DFT results

[r2SCAN+U] copper magnesium niobium oxide (CuMg₂Nb₂O₈) (C2/c): Cu 3d orbital occupancy per atom = 9.1, mean energy of the filled copper 3d states measured from the valence band edge = -3.23 eV, Nb 4d orbital occupancy per atom = 2.5, mean energy of the filled niobium 4d states measured from the valence band edge = -3.73 eV, O 2p orbital occupancy per atom = 5.0, mean energy of the filled oxygen 2p states measured from the valence band edge = -2.41 eV
[r2SCAN meta-GGA] NiSn₂Te₂F₂ (P4̄m2): Te 5s orbital occupancy per atom = 1.8, barycentre of the filled part of the Te 5s band referenced to the Fermi energy = -11.51 eV, Te 5p orbital occupancy per atom = 4.4, barycentre of the filled part of the Te 5p band referenced to the Fermi energy = -3.00 eV, F 2p orbital occupancy per atom = 5.6, barycentre of the filled part of the F 2p band referenced to the Fermi energy = -5.95 eV
[r2SCAN meta-GGA] Pb2Ge(SeO3)4 (P21/c): Pb 6s orbital occupancy per atom = 1.9, mean energy of the filled lead 6s states measured from the valence band edge = -5.25 eV, Pb 6p orbital occupancy per atom = 0.9, mean energy of the filled lead 6p states measured from the valence band edge = -3.15 eV, Ge 4s orbital occupancy per atom = 0.6, mean energy of the filled germanium 4s states measured from the valence band edge = -8.89 eV
[r2SCAN meta-GGA] iron rhodium sulfide (FeRhS₄) (P2₁/c): Fe 3d orbital occupancy per atom = 6.9, barycentre of the filled part of the Fe 3d band referenced to the Fermi energy = -2.44 eV, Rh 4d orbital occupancy per atom = 7.9, barycentre of the filled part of the Rh 4d band referenced to the Fermi energy = -3.99 eV, S 3p orbital occupancy per atom = 4.2, barycentre of the filled part of the S 3p band referenced to the Fermi energy = -5.86 eV
[r2SCAN meta-GGA] Ba₂NbO₃N (Immm): Ba 5p orbital occupancy per atom = 5.9, mean energy of the filled barium 5p states measured from the valence band edge = -12.07 eV, Nb 4d orbital occupancy per atom = 2.7, mean energy of the filled niobium 4d states measured from the valence band edge = -4.03 eV, O 2p orbital occupancy per atom = 5.1, mean energy of the filled oxygen 2p states measured from the valence band edge = -3.23 eV
[r2SCAN meta-GGA] Ac2Fe2Ge2C (C2/m): Ac 6d orbital occupancy per atom = 2.1, Ac 5f orbital occupancy per atom = 0.4, barycentre of the filled part of the Ac 5f band referenced to the Fermi energy = -3.30 eV, Fe 3d orbital occupancy per atom = 6.7, barycentre of the filled part of the Fe 3d band referenced to the Fermi energy = -2.67 eV, Ge 4s orbital occupancy per atom = 1.4
[r2SCAN+U] zinc manganese tungsten oxide (Zn₂MnWO₆) (P2₁/c): Zn 3d orbital occupancy per atom = 9.9, mean energy of the filled zinc 3d states measured from the valence band edge = -5.76 eV, Mn 3d orbital occupancy per atom = 5.1, mean energy of the filled manganese 3d states measured from the valence band edge = -2.64 eV, W 5d orbital occupancy per atom = 3.0, mean energy of the filled tungsten 5d states measured from the valence band edge = -5.65 eV
[r2SCAN meta-GGA] rubidium indium tungsten oxide (RbInW₂O₈) (P3̄m1): Rb 4p orbital occupancy per atom = 6.0, mean energy of the filled rubidium 4p states measured from the valence band edge = -7.88 eV, In 5s orbital occupancy per atom = 0.4, mean energy of the filled indium 5s states measured from the valence band edge = -5.56 eV, In 5p orbital occupancy per atom = 0.7, mean energy of the filled indium 5p states measured from the valence band edge = -3.80 eV